Simulation summary

Sc-substituted polar orthorhombic Hf0.5Zr0.5O2 with Sc on 12.5% of cation sites and 3.12% of the O sites vacant to compensate it, coherent with the (111) plane of the polar phase at +2% biaxial strain, in its own most stable orientation, one SQS supercell (Hf14Zr14Sc4O62) | r2SCAN+rVV10 (remark: not checked against measurements; the best-oriented polar phase is strongly distorted) | shortest edge of the pseudocubic cell: 5.087 Å | middle edge of the pseudocubic cell: 5.113 Å | longest edge of the pseudocubic cell: 5.255 Å
interfacial Cl at coincident Ru(0001)/low-quartz SiO2(0001) (O-terminated), solute coverage 1 atom per 0.82 nm², 13:4 coincidence cell, 13.9° rotation, SiO2 strained -0.9% and -0.9% | RPBE (remark: the same calculation in r2SCAN missed its lab check; an idealized interface, with no sites tried inside the SiO2; a lower, rearranged form isn't counted; may depend strongly on the coverage; the fracture surfaces are metastable; the bare oxygen-rich face may have a lower form) | Rice-Wang change in the work of separation per solute atom (negative if embrittling) (solute on the Ru fracture surface): -2.87 eV
SiH2OCH3 adsorbed on Si-terminated HfSi(210) (axes b < c < a) | rev-vdW-DF2 | net Bader charge on the adsorbate: -0.52 e | work function change on adsorption (one adsorbate per 1.07 nm²): -0.67 eV | highest harmonic wavenumber of the adsorbate: 3038 cm-1
amorphous In-Ga-Zn oxide (In:Ga:Zn = 4:1:1), In atom (with a share of the trapped electrons; neighbours O at 2.11, 2.18 and 2.20 Å; nearest metal In at 2.77 Å; 2.84 Å from the defect) at interstitial H (charge -1; as a hydroxyl; nearest metals Ga at 2.5 Å, Ga at 2.5 Å, In at 2.6 Å, In at 2.7 Å and In at 2.8 Å) | r2SCAN meta-GGA (remark: not checked against measurements; a learned potential made the glass; the structure isn't a minimum in HSE06; metals trap two of the electrons, and in HSE06 such forms are almost never as stable as charge +1; without the cell's charged background, about 0.2 eV higher per unit of positive charge; with the core hole its sign may differ) | initial-state In 1s binding-energy shift (relative to its element's mean in the defect-free film): 0.72 eV | initial-state In 1s binding-energy shift (relative to the same atom without the defect): 0.06 eV
ZnO, (Ag_Zn–N_O) defect complex, q = 0, S = 1, approximate C1 symmetry | r2SCAN on HSE06 geometries (remark: the ground state is unsure) | net spin on all the Ag atoms: 0.43 electrons | net spin on all the N atoms: 0.89 electrons | net spin on all the O atoms: 0.52 electrons | net spin on all the Zn atoms: 0.16 electrons
amorphous SiO2 with 4.1 OH per nm², reaction O-H* + O-Nb(OEt)4* → (O)2Nb(OEt)3* + EtOH (later ligand exchange; following O-H* + Nb(OEt)5 → O-Nb(OEt)4* + EtOH; the grafted Nb is bonded to one O and one OH of the surface), 1.45 nm² cell | HSE06-D3(BJ)//r2SCAN+rVV10 (remark: r2SCAN+rVV10 missed its lab check on barriers; one patch of a glass that a learned potential made) | activation barrier: 0.34 eV | reverse barrier (from the adsorbed products): 0.92 eV | overall barrier (largest rise from any state to a later one, desorption included): 1.32 eV
amorphous MgSiO3, reaction Si-O + H2 → Si-H + H-O of one molecule with one Si-O bond, at one 1.68 Å bond picked as typical, with the attacked Si bonded to 4 O, and the leaving O to 2 Si and 1 Mg at angles of 90° and 154° to the bond | transition-state theory on r2SCAN+rVV10 (remark: not checked against measurements; a learned potential made the glass; no tunnelling or back reaction) | log10 of the prefactor in s⁻¹ (including the zero-point term, 25 °C): 11.3 | log10 of the prefactor in s⁻¹ (including the zero-point term, 400 °C): 11.6 | log10 of the prefactor in s⁻¹ (including the zero-point term, 900 °C): 11.5
wurtzite GaN with Zn on 16.7% of the cation sites and Hf on 16.7% of the cation sites, (0001) film at 0% biaxial strain, one quasi-random Ga32Zn8Hf8N48 cell, uniform polarization reversal through the layered hexagonal structure | r2SCAN meta-GGA (remark: not checked against measurements) | switching barrier: 371.6 meV per formula unit | energy of the reversed state relative to the start, with the dopants left in place: -3.6 meV per formula unit | spontaneous polarization (half the charge switched along c): 122.9 μC/cm²
amorphous oxide with a metal composition of In:Ga:Zn = 2:3:1, O atom (bonded to 1 In, 2 Ga and 1 Zn; to 1 In, 1 Ga and 1 Zn without the defect; 3.30 Å from the defect) at interstitial H (charge +1; as a hydroxyl; nearest metals Ga at 2.6 Å, Ga at 2.6 Å, In at 2.7 Å, Zn at 2.8 Å and Ga at 2.8 Å) | LAK on r2SCAN geometries (remark: such values missed their lab check; a learned potential made the glass; includes a lasting rearrangement of the glass) | quadrupole coupling C_Q of ¹⁷O: -2.52 MHz
the gas-phase protolysis PtH2F4 + H2 → PtH3F3 + HF | PBE0-D3(BJ)//ωB97X-D3(BJ) (remark: the same calculation in ωB97M-V missed its lab check on transition metals' reaction enthalpies; a species has a lower, rearranged form; strong spin-orbit coupling is left out) | reaction enthalpy at 298 K: 208.5 kJ/mol
HfO2/SiO2/Si0.75Ge0.25(001) (channel strained to Si), O atom (bonded to 2 Si at 1.59 to 1.66 Å with an angle of 150°; 2.5 Å from the defect's centre; 1.0 Å into the amorphous SiO2 from the Si0.75Ge0.25/SiO2 interface at the channel's upper face) at an O vacancy with added F (charge -1; 0.6 Å into the amorphous SiO2 from the Si0.75Ge0.25/SiO2 interface at the channel's upper face) in a stack | r2SCAN ΔSCF on HSE06 geometries (remark: atoms' shifts narrowly missed their lab check; one small model of the interface; the alloy is an ordered stand-in) | core-level O 1s binding-energy shift (relative to the same atom without the defect): -0.46 eV
single W atom inserted into an amorphous SiCN:H network with 39 at.% H, +1 charge state, Fermi level at the middle of the gap, averaged over supercells using the most stable site in each | DD-PBE0 on r2SCAN geometries (remark: not checked against measurements; the glass is a bond-switching model) | solution energy (against a free W atom): -3.11 eV